r²SCAN, with faces that a learned potential relaxed and DFT didn't run on layered perovskite Sr2RuO4, face: (0 0 1) finished: formation energy of a 5 nm nanoparticle from MLIP-relaxed slabs (no DFT relaxation) = -2.224 eV/atom
DFT (r2SCAN) run on HfNb2Re (space group No. 71), interstitial hydrogen finished: binding energy of a single interstitial H atom = 0.34 eV, volume change on inserting one H atom = 3.0 Å³, change in the cell's net magnetic moment due to a single hydrogen interstitial = 0.00 Bohr magnetons
r²SCAN+rVV10 run on Sm16Zn7AlSb32 (space group No. 121) (remark: 4f levels left out) finished: calculated E_gap = 0.0 eV
HSE06+D3 run on LuGa3(NO2)4(NO3)16 (space group I-4) finished: calculated E_gap = 3.9 eV
DFT (r2SCAN) run on Eu3CdO (space group Pm-3m), (110) surface finished: workfunction = 2.5 eV
r²SCAN+rVV10 run on Rb2Bi3 (space group No. 69) finished: shear modulus G = 5 GPa, Young's modulus E = 14 GPa
DFT (r2SCAN) run on CaLa2Te4 (space group No. 122) finished: ρ_calc = 6.02 g/cc, energy above the convex hull of competing phases = 29 meV atom⁻¹, E_coh = 4.59 eV/atom
DFT (r2SCAN) run on BaCaTi2O6 (space group Amm2), (010) surface (remark: may be polar) finished: surface energy = 3.5 J m⁻²
r²SCAN+rVV10 run on Y2NiIn2Sn4 (space group Cmmm) finished: V/N = 24 Å3/atom
DFT (r2SCAN) run on HoMn6Sn4Ge2 (space group P6/mmm) finished: ρ_calc = 8.01 g/cc, energy above the convex hull of competing phases = 7 meV atom⁻¹, DOS at E_F = 0.52 per eV per atom
DFT (r2SCAN) run on (132) Mg7Pt2Au2 surface (space group No. 44) finished: surface energy = 1.1 J m⁻²
DFT (r2SCAN) run on (10-1) Bi3Nb12WO36 surface (space group No. 1) finished: surface energy = 1.2 J m⁻²
r²SCAN+rVV10 run on Zr4AsTe5 (space group No. 12) finished: elongation of the crystal's equilibrium form = 1.37, equilibrium morphology flatness = 1.12, area fraction of the dominant facet family in the Wulff shape = 36 %, Wulff-shape surface energy Σγ_hkl A_hkl/ΣA_hkl = 0.54 J m⁻², formation energy of a 5 nm nanoparticle = -0.986 eV/atom, Wulff crystal sphericity = 0.87
DFT (r2SCAN) run on Ba3Rh2Zn7 (space group No. 139) finished: ρ_calc = 5.67 g/cc, energy above the convex hull of competing phases = 57 meV atom⁻¹, E_coh = 2.58 eV/atom, DOS at E_F = 0.43 per eV per atom
r²SCAN+rVV10 run on tetragonal BaSnF4 finished: ρ_calc = 5.49 g/cc, energy above the convex hull of competing phases = -40 meV atom⁻¹, E_coh = 4.93 eV/atom [experiment: density 5.15 g/cm³ (tetragonal, X-ray density)]
DFT (r2SCAN) run on Bi13O20 (space group No. 197) finished: shear modulus G = 33 GPa, Young's modulus E = 83 GPa